First-principles data

We ran r²SCAN on a Si vacancy with added 3 H near the interface of Si₃N₄ on Si(001) (1.2 angstroms inside the silicon from interface 1) (remark: one site in one model; shallow levels aren't counted; a nearby site is lower; a lower state of another sort isn't counted; includes a wider rearrangement of the stack; its depth differs with its charge) and found that its energetically favored charge state with EF at the VBM of silicon is 1 e and its most stable charge state for a Fermi level at the Si conduction-band edge is -1 e.
When a Si vacancy with added 2 H near the interface of Si₂N₂O on Si(001) (3.5 angstroms inside the silicon from interface 1) is calculated with r²SCAN (remark: one site in one model; shallow levels aren't counted; includes a wider rearrangement of the stack; a broken-symmetry spin state), the energetically favored charge state with EF at the VBM of silicon is 1 e and the most stable charge state for a Fermi level at the Si conduction-band edge is 0.00 e.